{"compound": "bare β-Si₃N₄ (0001) surface", "system": "surface Si atom (bonded to 3 N and H; 0.4 Å below the adsorbate-free surface's top heavy atom) beside reacted SiHMe3 (split into C2H7Si (on N and Si) and CH3 (on Si)), adsorbed at a surface density of 0.67 × 10¹⁴ per cm²", "method": "r²SCAN+rVV10", "remark": "the surface is metastable, as it has a lower form; other products may be lower", "Si-N bond length (min) [Å]": 1.61, "d_max(Si–N) [Å]": 1.78, "d_Si-H [Å]": 1.62}
{"compound": "the reaction Mo(CH2CHCH2)Cp(CO)2* → Mo(CH2CHCH2)(CO)2* + (Cp)* on Mo(321) precovered with 6.6 CO per nm²", "system": "1.67 nm² cell", "method": "harmonic transition-state theory on RPBE//rev-vdW-DF2", "remark": "an adsorbate's ring lies on the surface, and has nearly left its metal; the barrier may be far too high, as the path may not begin at the reactant's lowest pose; the path may rise further; only an estimate, as no saddle converged; may be too fast, as any rise to the separated fragments isn't counted", "log10 of the rate constant of the forward reaction in s⁻¹ at 200 °C": -19.9, "log10 of the rate constant of the forward reaction in s⁻¹ at 300 °C": -13.9, "log10 of the rate constant of the forward reaction in s⁻¹ at 400 °C": -9.7}
{"compound": "gaseous Ti(OMe)4(NHMe2)", "system": "name: (dimethylamine)tetramethoxotitanium", "method": "ωB97M-V without VV10//ωB97X-D3(BJ)", "remark": "not checked against measurements", "electronic contribution to the mean static polarizability [Å3]": 21.4}
{"compound": "monoclinic hafnium oxide", "system": "V_O-C_O pair, on O bonded to 4 Hf at 2.20 Å on average and O bonded to 3 Hf at 2.08 Å on average, magnetization 1 μB per cell at charge -1 and 0 μB per cell at charge -2, not the lowest-energy form at charge -2", "method": "DFT-r2SCAN", "remark": "this method missed its lab check", "E(1-/2-) - E_VBM [eV]": 4.21, "E_CBM - E(1-/2-) [eV]": 0.37}
{"compound": "a free-standing (011) film of 8 cation layers cut from polar orthorhombic (Pca21) ZrO2", "system": "polar axis c, with 3 × (O replaced by NH) on each face per 38 Å² cell", "method": "r²SCAN on r²SCAN+rVV10 geometries", "remark": "not checked against measurements; sensitive to the arrangement of H", "vacuum level step across the film (positive-polarization side minus negative-polarization side) [eV]": -0.46}
{"compound": "pristine Ru(0001)", "system": "band of the antisymmetric N-H stretch of NH2 bonded to two Ru (one mode per cell) at the reacting site before the step NH2* → NH* + H* (earlier: NH2 is adsorbed alone), 1.0 nm² per periodic cell", "method": "DFT-PBEsol", "remark": "not checked against measurements", "per-cell infrared absorption intensity for light polarized normal to the surface [km/mol]": 0.0}
{"compound": "ZrCp2Cl2 adsorbed on Si-terminated ZrSi2(021) (axes c < a < b)", "method": "r²SCAN+rVV10//rev-vdW-DF2", "remark": "the same calculation in rev-vdW-DF2 missed its lab check on binding energies", "Gibbs free energy change on adsorption (harmonic) at 200 °C and 10 Pa [eV]": 0.32, "Gibbs free energy change on adsorption (harmonic) at 300 °C and 10 Pa [eV]": 0.61, "Gibbs free energy change on adsorption (harmonic) at 400 °C and 10 Pa [eV]": 0.89}
{"compound": "c-boron nitride", "system": "Mg_B-Be_B pair, charge -1, spin 1/2, about Cs symmetry, nucleus: N with 2 B at 1.49 Å, 1 Be at 1.64 Å and 1 Mg at 1.85 Å, with the most spin", "method": "r²SCAN on HSE06 geometries", "remark": "in a test radical the isotropic part was over 25% off the all-electron value", "¹⁴N Fermi contact hyperfine constant [MHz]": 39.3, "¹⁴N anisotropic hyperfine constant b (A∥ = a + 2b) [MHz]": 27.5}